Computed values

LiNi2Si (Fm-3m), (110) face, slab thickness = 9.7 Å by DFT (r2SCAN) → work function 4.0 eV
CuNb11O12 (I4/mmm) by DFT (PBEsol) → density of states within about 0.4 eV of the Fermi level 0.424 states/eV per atom
Hf4ZrSe10 (C2/m) by DFT (LDA) → calculated smallest direct gap 0.675 eV
CaGa2Sn (Pnma) by DFT (r2SCAN) → lattice constant a 7.271 Å, lattice constant b 4.595 Å, lattice constant c 11.31 Å, density 5.244 g/cm³, mean distance to the nearest neighbour 2.704 Å, shortest distance between two atoms 2.461 Å
NbRu6Ta (I4/mmm), neutral vacant Ta site, 32 atoms per supercell, pure elements as reference by MS0 (remark: doubtful: it includes the strain energy of another functional's geometry) → formation energy 5.1 eV
RhGe (Pnma) by DFT (r2SCAN) → density of states within about 0.2 eV of the Fermi level 0.454 states/eV per atom
NbTiV (P4/nmm), (110) face, slab thickness = 6.7 Å by DFT (r2SCAN) → work function 4.6 eV
molybdenum diarsenide (C2/m), (010) face, slab thickness = 8.2 Å by DFT (PBEsol) → calculated band gap 0.0 eV [expt.: bulk MoAs2 (C2/m): band gap = 0 eV (a metal, no gap)]
full-Heusler AuBiSr2, (110) face, slab thickness = 8.3 Å by HSE12s (remark: doubtful: the gap is so narrow that the bands may be crossed or inverted) → calculated band gap 0.1 eV
Al3NiPtRh (P4mm), Ga substitutional on Al (next to 6 Al, 4 Pt and 4 Rh), 1 of 12 replaced by r2SCAN+rVV10 → density of states within about 0.4 eV of the Fermi level 0.364 states/eV per atom
Cu7PdPt4 (P-3m1) by DFT (LDA) → density of states within about 0.4 eV of the Fermi level 0.408 states/eV per atom
MoN2V (P-6m2), (11-20) face, slab thickness = 4.2 Å by DFT (r2SCAN) → work function 4.0 eV
S2SiTe3Y6 (C2/m), (010) face, slab thickness = 12.2 Å by DFT (r2SCAN) → density of states within about 0.2 eV of the Fermi level 0.501 states/eV per atom
Heusler HfPd2Sn, (110) face, slab thickness = 11.5 Å by DFT (LDA) → density of states within about 0.2 eV of the Fermi level 0.635 states/eV per atom
HfSSe (C2/c), sheet, layer count 1 by r2SCAN+D3(BJ) (remark: doubtful) → mean electron effective mass 0.41 electron masses
CuIrS2, (11-20) film, about 14 Å thick (on the ordered crystal's own axes) by optPBE-vdW → electron affinity 5.1 eV
Sb3Sc4Se (Cmmm), Nb substitutional on Sb (site 1 of 2), 1 of 12 replaced by DFT (LDA) → density of states within about 0.4 eV of the Fermi level 0.439 states/eV per atom
GaPu3 (Pm-3m), (311) face, slab thickness = 5.4 Å by PBEsol+SOC (remark: not the ground state) → net magnetic moment 3.9 μB per atom
Si11C3 (Cm), Sb substituting for Si (site 7 of 11), 1 in 33 by HISS+SOC → density of states within about 0.4 eV of the Fermi level 0.086 states/eV per atom
GeO4Ti (C2/m), (100) face, slab thickness = 14.0 Å by hybrid DFT (HSE06) → calculated band gap 3.6 eV
Bi3Sb2Te2 (C2/m) by DFT (r2SCAN) → volume 36 Å³ per atom
Mg2Nb2O7 (C2/m), (110) face, slab thickness = 10.4 Å by DFT (PBEsol) → surface energy 0.7 J/m²
6R-TaS2 (R3m), As substituting for Ta (site 2 of 2), 1 in 8 by BEEF-vdW → density of states within about 0.4 eV of the Fermi level 0.367 states/eV per atom
AuPt3Sb8 (R-3) by DFT (PBEsol) → elastic constant C33 167.9 GPa, elastic constant C44 62.93 GPa, Poisson's ratio (Hill average) 0.297, longitudinal speed of sound in a polycrystal 4.118 km/s, transverse speed of sound in a polycrystal 2.213 km/s, elastic Debye temperature 258.6 K
Co2Si2Yb (Fmmm) by DFT (r2SCAN) → volume 14 Å³ per atom
Hf4Pd (I4/mmm), (110) surface, 4.5 Å film by DFT (r2SCAN) → surface energy 1.7 J/m²
AlInSe2 (R3m), (11-20) face, slab thickness = 7.4 Å by DFT (PBEsol) → mean distance to the nearest neighbour 2.566 Å, distance between the film's outermost nuclei 6.838 Å, shortest distance between two atoms 2.408 Å
sodium hydrogen selenide (Ama2), P substitutional on Se, 1 of 16 replaced by hybrid DFT (HSE06) → calculated widest gap near the Fermi level 1.769 eV, calculated gap between filled and empty levels 1.769 eV, net spin moment of the cell 1 μB
Mg5O6V (C2/m), (010) face, slab thickness = 13.4 Å by HSEsol (remark: doubtful: the k-mesh, or the interpolation on it, may be too coarse) → work function 2.9 eV
Ag2Al3 (R-3m), (10-11) face, slab thickness = 5.1 Å by DFT (r2SCAN) → density of states within about 0.2 eV of the Fermi level 0.265 states/eV per atom
Cs2HgK2Sb2 (R-3m), (11-20) face, slab thickness = 9.1 Å by hybrid DFT (HSE06) → ionization potential 3.1 eV
CeNiBi (F-43m) by DFT (PBEsol) → largest spin moment on one atom 0.731 μB